Calculated properties

Crystal; Symmetry; Method; Result
Zn2Cu3Mg; P63/mmc; PET-OMat-S (machine-learned potential); V/N 14.0 Å3/atom
Al2Fe3MnB4; Cm; DFT (PBEsol); "average distance from Mn to its 6 nearest neighbors 2.120 Å; average distance from Fe to its 6 nearest neighbors 2.134 Å"